Compound, Space group, Case, Method, Remark, Result
hexagonal molybdenum monophosphide (MoP), P-6m2, "freestanding 0.49 nm thick membrane with (11-20) surface orientation, made, 3 ML, T = 300 K, I ∥ [1-100]", DFT (r2SCAN), not checked against measurements, width-normalized ballistic conductance at ΔEF = -0.2 eV 2.22 G₀/nm; width-normalized ballistic conductance at ΔEF = -0.1 eV 1.95 G₀/nm; width-normalized ballistic conductance at ΔEF = +0.1 eV 2.04 G₀/nm; width-normalized ballistic conductance at ΔEF = +0.2 eV 1.65 G₀/nm
"thermal ALD of Al3Sc on Al/Sc-terminated Al3Sc(111) from ScCp3, then AlI3, then H2", -, "doses: 10 Pa for 2 s then 100 Pa for 10 s then 100 Pa for 10 s, with 5 s purges", a mean-field microkinetic model on r2SCAN+rVV10//rev-vdW-DF2 (worse than guessing on published processes), "this model missed its lab check; the precursor already loosens a ligand as it lands; the model has no sink for the precursor's carbon, so any that stays limits growth; no growth of Al3Sc, with solid Al4C3 favoured; that may be false, as this functional puts deposition too far uphill", net Al GPC at 200 °C 0.00 atoms/nm²; net Sc GPC at 200 °C 0.00 atoms/nm²
α-quartz SiO2, P3221, "interstitial N, charge 0, spin 1/2, about C1 symmetry, nucleus: O with 1 N at 1.31 Å, part of the defect and with the most spin", hybrid DFT (HSE06), -, isotropic ¹⁷O hyperfine constant A_iso -43.7 MHz; ¹⁷O axial hyperfine parameter b with A∥ = a + 2b -99.6 MHz; CQ(¹⁷O) 15.3 MHz; EFG asymmetry parameter η 0.52; site spin magnetisation (Voronoi-cell integration) 0.575 electrons; integrated s spin density inside the atomic PAW sphere 0.009 electrons
amorphous Ga-Zn oxide (Ga:Zn = 1:1), -, "Ga atom (bonded to 4 O at 1.84 to 1.90 Å), defect-free, quenched sample 1", r2SCAN with semicore states, such values missed their lab check; a learned potential made the glass, ⁷¹Ga quadrupolar coupling constant C_Q 8.2 MHz
"NiI2 on Ni-terminated δ-Ni2Si(100), axes b < a < c", -, -, optB88-vdW//rev-vdW-DF2, "the same calculation in rev-vdW-DF2 missed its lab check on binding energies; some starts fell apart, so it may be short-lived", harmonic Gibbs free energy of adsorption at 10 Pa and 200 °C -3.14 eV; harmonic Gibbs free energy of adsorption at 10 Pa and 300 °C -2.87 eV; harmonic Gibbs free energy of adsorption at 10 Pa and 400 °C -2.59 eV
amorphous In-Ga-Zn oxide (In:Ga:Zn = 1:3:6), -, "Ga atom (bonded to 4 O; 3.88 Å from the defect) at interstitial H (charge -1; as H on metal; nearest metals Zn at 1.6 Å, Zn at 1.7 Å, Zn at 2.7 Å, Zn at 3.0 Å and Zn at 3.0 Å)", HSE06 on r2SCAN geometries, such values missed their lab check; a learned potential made the glass; usually not the lowest form at this charge, ⁷¹Ga quadrupolar coupling constant C_Q 23.1 MHz
two-atom system of uncharged C and Al in free space, -, "lowest electronic state found, relative to the separated-atom limit", scalar-relativistic MP2, not checked against measurements, interaction potential at an internuclear distance of 0.3 Å 867.6 eV; interaction potential at an internuclear distance of 0.35 Å 609.0 eV; interaction potential at an internuclear distance of 0.4 Å 434.4 eV; interaction potential at an internuclear distance of 0.45 Å 314.8 eV; interaction potential at an internuclear distance of 0.5 Å 232.0 eV; interaction potential at an internuclear distance of 0.6 Å 132.9 eV
gas-phase dissociative electron attachment e⁻ + TaCl4(OtBu) → TaCl3(OtBu)⁻ + Cl, -, -, r2SCAN-D4//ωB97X-D3(BJ), not checked against measurements, "Eth (thermochemical, 0 K) 2.68 eV"
amorphous InGaZnO4 of low density (5.53 g/cm³), -, "O atom (bonded to 1 In and 2 Ga at 1.86 to 2.13 Å), defect-free, quenched sample 4", DFT (r2SCAN), such values missed their lab check; a learned potential made the glass, C_Q(¹⁷O) 6.36 MHz; EFG asymmetry parameter η 0.25
gaseous C6H6⁺, -, "doublet, cation of: benzene", ωB97X-D3(BJ), -, ZPE correction 2.688 eV
"Pca2₁ ZrO2 with 3.12% Mg on cation sites, compensated by vacancies on 1.56% of O sites", -, "Zr31MgO63 SQS (one configuration), (001) film strained biaxially by +3%, collective polarization reversal, anions crossing the cation planes, Pbcm-mediated", HSE06 on r2SCAN+rVV10 geometries, -, theoretical energy band gap (at the transition state) 4.5 eV
gallium mononitride (GaN), -, "Ga vacancy, μ_tot(q = +1) = 0 μB, μ_tot(q = 0) = 1 μB, q = 0 in a metastable atomic configuration", hybrid DFT (HSE06), the spin is unsure; may be a broken-symmetry spin state, (+/0) defect level above the top of the valence band 0.78 eV; (+/0) defect level below the bottom of the conduction band 2.43 eV
"bare Si(100), with buckled dimers (p(2×2))", -, "surface Si atom (bonded to 3 Si, and to Si of the adsorbate; 0.3 Å below the adsorbate-free surface's top heavy atom) beside reacted SiH3(NEt2) (split into SiH3 (on Si) and C4H10N (on Si)), coverage 0.85 per nm²", HSE06 ΔSCF on r2SCAN+rVV10 geometries, "its lab check passed, but had no case like this; other products may be lower", binding energy Eb of the silicon 2p3/2 level with respect to the vacuum level of the surface without adsorbates (calibrated to one measured line) 104.12 eV; Si 2p3/2 core-level shift with respect to the substrate line -0.18 eV
cleavage of the Si-N bond in Si(OH)3-NH2 (Si3N4 cluster model) by aqueous F⁻ in the presence of NH4⁺, -, "explicit solvation by 3 extra waters, 1 molar etchant in preassociated form, associative channel", r2SCAN-D4/SMD//B3LYP-D4, this method missed its lab check; the change with temperature is unreliable; ωB97M-V's Si-N barriers are far below those from measured etch rates, log10(k_Eyring/s⁻¹) per bond at 80 °C with 1 mol/L pre-associated etchant 6.8
reaction CClI2(g) → CClI(g) + I(g), -, -, r2SCAN-D4//ωB97X-D3(BJ), not checked against measurements, bond dissociation energy at 0 K 1.90 eV
molecularly adsorbed H(acac) on Ru(10-15), -, Hacac: acetylacetone (enol), rev-vdW-DF2, -, "ΔE_ZPE upon adsorption 0 eV; net Bader charge of the adsorbate -0.46 e; ΔWF on adsorption, 1.35 nm² per adsorbate -0.47 eV; highest harmonic vibrational frequency of the adsorbate 3485 cm⁻¹"
a-Si3N4 surface bearing 4.3 NH2 groups and 4.3 NH groups per nm², -, "reaction N-H* + MoOF4 → N-MoOF3* + HF at a full inhibitor layer of acetylacetone (enol) (bound by Hacac + NH2* → C5H7O2* + NH3; 3.4 per nm²), less one molecule per cell,, 1.16 nm² slab cell, gas phase at 10 Pa", transition-state theory on optB88-vdW//r2SCAN+rVV10, not checked against measurements; its edge-sharing tetrahedra may be unusually reactive; one patch of a glass that a learned potential made; the slab has a lower form; with estimated vibrations, "common logarithm of the net per-site reaction rate in s⁻¹ at 250 °C, competition from other reactions ignored -5.5; common logarithm of the net per-site reaction rate in s⁻¹ at 400 °C, competition from other reactions ignored -4.4; common logarithm of the net per-site reaction rate in s⁻¹ at 550 °C, competition from other reactions ignored -3.6"
atomic boron adsorbed on NiAl(110) exposing both Al and Ni atoms, -, -, RPBE//rev-vdW-DF2, the same calculation in rev-vdW-DF2 missed its lab check, formation energy referenced to gas-phase BH3 and H2 -0.07 eV
"hydroxylated monoclinic HfO2(-111), with 2.3 terminal OH and 2.3 bridging OH per nm²", -, "surface Hf atom (bonded to 6 O, and to N of the adsorbate; 1.5 Å below the adsorbate-free surface's top heavy atom) beside intact adsorbed SiMe3(NHSiMe3), coverage 0.76 per nm²", r2SCAN on r2SCAN+rVV10 geometries, -, Hf Bader charge (ground state) 2.67 e; atoms-in-molecules (AIM) charge on Hf with the core vacancy present and its charge counted 2.79 e
TiSi2, Fddd, Ge on Si's site, DFT (r2SCAN), -, Bader charge on Ge -0.65 e; μ(Ge) 0.0 Bohr magnetons; Ω_rel 2.7 Å³; shortest germanium-titanium distance 2.56 angstrom; shortest germanium-silicon distance 2.57 angstrom
"atomic F adsorbed on bare tetragonal SrTiO3(001), SrO-ended", -, coverage 0.83 per nm², HSE06-D3//r2SCAN+rVV10, not checked against measurements; the real surface's reconstruction is left out, "adsorption energy (negative if bound) -2.98 eV; adsorption energy per half F2 molecule consumed, free F2 as reference -2.20 eV"
2×1 reconstruction of the clean Ge(001) surface, -, "reaction PH3(g) → PH2* + H* (dissociative adsorption) at neighbouring atoms of two dimers in one row (bare Ge and bare Ge), 2.56 nm² surface cell", transition-state theory on HSE06-D3(BJ)//r2SCAN+rVV10, r2SCAN+rVV10 missed its lab check on barriers, "base-10 logarithm of the per-site rate (s⁻¹, per free site) of barrier crossing from the gas at 1 Torr and 500 °C 4.5; log k (base 10, s⁻¹) referenced to the adsorbed state, T = 300 °C 6.5; log k (base 10, s⁻¹) referenced to the adsorbed state, T = 400 °C 7.4; log k (base 10, s⁻¹) referenced to the adsorbed state, T = 500 °C 8.0"
interstitially incorporated K in amorphous Ru50Ta50, -, "seeded in the largest open-volume sites and relaxed, site-averaged", RPBE on r2SCAN geometries, not checked against measurements; a learned potential made the glass, "dissolution energy relative to bulk K 5.54 eV; E_sol at the saddle point of the easiest hop, referenced to bulk K 6.82 eV"
surface reaction CH2CH(ads) + O(ads) → CH2C(ads) + OH(ads) on Co(0001), -, -, optB88-vdW//rev-vdW-DF2, not checked against measurements, ΔE_rxn (species adsorbed separately) -0.01 eV
Ta(NH)Br* → Ta(HBr)N* on the N-terminated ε-TaN(10-11) surface, -, -, optB88-vdW//rev-vdW-DF2, the same calculation in rev-vdW-DF2 missed its lab check, reaction barrier measured from the adsorbed reactant 2.82 eV
zircon-type ZrSiO4, -, As dopant on a Si site, hybrid DFT (HSE06), this method missed its lab check, maximum stable charge state 1 e; lower limit of the stable charge states -1 e
AlN(10-10) passivated with one NH2 group on every outermost Al and one H atom on every outermost N, -, "band of the C-H stretch of CH2 bonded to C and N (the 2nd highest in wavenumber of 3 such; one mode per cell) at the reacting site after the step N-H* + Hf(NEtMe)4 → N-Hf(NEtMe)3* + HNEtMe, cell area 0.9 nm²", r2SCAN+rVV10, noisy force constants; the product may have lower forms, harmonic frequency 2972 cm⁻¹; fundamental frequency in the Morse oscillator model 2839 cm⁻¹; harmonic wavenumber after deuteration (H → D) 2194 cm⁻¹
unsupported (0001) slab of corundum-type α-Al2O3 (space group R-3c) containing 8 cation layers, -, "Miller indices referred to a 4.8 × 4.8 × 13.0 Å cell, NH substituted for O, 1 per 20 Å² surface cell on each side", r2SCAN+rVV10, not checked against measurements; sensitive to the arrangement of H; the k-mesh can miss a band edge, E_vac − E_VBM averaged over both surfaces 5.33 eV; mean of the top- and bottom-surface EAs 0.89 eV; theoretical energy band gap (counting any surface states) 4.4 eV
amorphous indium zinc oxide with an atomic In:Zn ratio of 2:1, -, "O atom (bonded to 3 In and 1 Zn; 3.31 Å from the defect) at interstitial H (charge -1; as a hydroxyl; nearest metals Zn at 2.2 Å, In at 2.6 Å, Zn at 2.9 Å, In at 3.1 Å and In at 3.1 Å)", HSE06 on r2SCAN geometries, "such values missed their lab check; a learned potential made the glass; the structure isn't a minimum in HSE06; it may ionize in a larger cell; metals trap two of the electrons, and in HSE06 such forms are almost never as stable as charge +1; includes a lasting rearrangement of the glass", C_Q(¹⁷O) 3.37 MHz
gaseous Co(CO)4, -, 10 Pa in 100 Pa of N2, r2SCAN-D4//PBE0-D3(BJ), not checked against measurements, log10 of the monomeric fraction of all formula units in equilibrium at 100 °C -1.1; log10 of the monomeric fraction of all formula units in equilibrium at 200 °C 0.0; log10 of the monomeric fraction of all formula units in equilibrium at 300 °C 0.0; log10 of the monomeric fraction of all formula units in equilibrium at 400 °C 0.0
gas-phase dissociation HfCp2H2⁻ → HfCp2H + H⁻, -, -, ωB97M-V//ωB97X-D3(BJ), not checked against measurements, dissociation energy at 0 K 2.60 eV
the gas-phase reaction HfCl3(NiPr2) → HfCl3(NHiPr) + propene, -, -, ωB97M-V//PBE0-D3(BJ), not checked against measurements, ΔH_rxn at 298 K 77.3 kJ/mol; reaction free energy at 298 K and 1 bar 19 kJ/mol; reaction free energy at 500 K and 1 bar -22 kJ/mol; reaction free energy at 700 K and 1 bar -62 kJ/mol